According to binary-encounter-Bethe (BEB) theory on G0W0 levels//ωB97X-D3(BJ), gaseous ReO2Cl (name: chlorodioxorhenium) (remark: not checked against measurements) has a peak total electron-impact ionization cross section of 10.7 Å² and an electron energy at the peak of the ionization cross section of 83 eV.
At the binary-encounter-Bethe (BEB) theory on Hartree-Fock orbitals with an ωB97M-V threshold level, gaseous Bi(vinyl)3 (name: trivinylbismuth) (remark: this method missed its lab check) shows a peak total electron-impact ionization cross section of 19.6 Å².
At the binary-encounter-Bethe (BEB) theory on G0W0 levels//ωB97X-D3(BJ) level, gaseous WHCl (name: chlorohydridotungsten) (remark: not checked against measurements) shows a peak total electron-impact ionization cross section of 10.5 Å² and an electron energy at the peak of the ionization cross section of 62 eV.
At the binary-encounter-Bethe (BEB) theory on G0W0 levels//ωB97X-D3(BJ) level, gaseous ZnCl(OtBu) (name: (tert-butoxo)chlorozinc) (remark: this method missed its lab check) shows a peak total electron-impact ionization cross section of 19.0 Å².
According to binary-encounter-Bethe (BEB) theory on G0W0 levels//ωB97X-D3(BJ), gaseous Mg(NHMe)(NEtMe) (name: (ethylmethylamido)(methylamido)magnesium) (remark: this method missed its lab check) has a peak total electron-impact ionization cross section of 20.8 Å².
According to binary-encounter-Bethe (BEB) theory on Hartree-Fock orbitals with an ωB97M-V threshold, gaseous LaCl2(NHtBu) (name: (tert-butylamido)dichlorolanthanum) (remark: not checked against measurements) has a peak total electron-impact ionization cross section of 23.9 Å² and an electron energy at the peak of the ionization cross section of 73 eV.
According to binary-encounter-Bethe (BEB) theory on G0W0 levels//ωB97X-D3(BJ), gaseous HfCl3(Me-amd) (name: trichloro(N,N'-dimethylacetamidinato)hafnium) (remark: not checked against measurements) has a peak total electron-impact ionization cross section of 29.6 Å² and an electron energy at the peak of the ionization cross section of 72 eV.
At the binary-encounter-Bethe (BEB) theory on G0W0 levels//ωB97X-D3(BJ) level, gaseous Si(vinyl)F3 (name: trifluoro(vinyl)silane) (remark: this method missed its lab check) shows a peak total electron-impact ionization cross section of 10.2 Å².